Simulation summary

When In on Cd's site next to a vacancy of Te in zinc-blende CdTe [F-43m] (charge -1, atom: Cd with 1 Cd at 2.78 Å and 3 Te at 2.95 to 3.24 Å, 2.1 Å from the defect) is calculated with HSE06 ΔSCF on r²SCAN geometries (remark: such values missed their lab check, which had only other elements), the E$_{B}$(Cd 3d) − E$_{B}$(Cd 3d, perfect crystal) is -0.66 eV.